Simulation summary

Compound	Symmetry	Case	Functional	Remark	Result
BeCu2SnTe4	I-4	-2.4% uniaxial strain along [100], other dimensions held	DFT-r2SCAN	-	energy relative to the unstrained structure 3.909 meV atom⁻¹; σ_uniaxial (tensile > 0) -1.952 GPa
rock-salt InAs	Fm-3m	-4.5% uniaxial strain along [110]	GFN1-xTB (tight binding)	-	wavenumber of the lowest-lying optical phonon at the Brillouin zone centre (negative if imaginary) 196.3 cm⁻¹
ZnRuAs	P-62m	-	DFT-r2SCAN	-	electronic density of states near the Fermi level (within about 0.2 eV) 0.363 states/eV per atom
InAl2BSb4	R3m	-	MACE-MPA-0 (machine-learned potential)	-	formation energy 0.13 eV per atom
PtS	P42/mmc	+1% uniaxial strain along [100]	DFT-PBEsol	-	energy relative to the unstrained structure 0.867 meV atom⁻¹; σ_uniaxial (tensile > 0) 1.521 GPa
CuAl3As2Te2	P-4m2	-	HISS	-	computed minimum direct band gap 1.857 eV
TiAuAl2	P4/mmm	-	SevenNet-0 (machine-learned potential)	without LO-TO splitting	highest optical phonon frequency at Γ 289 cm⁻¹
In5AlP6	P3m1	-	DFT-PBEsol	-	atomic volume 24.5 A^3/atom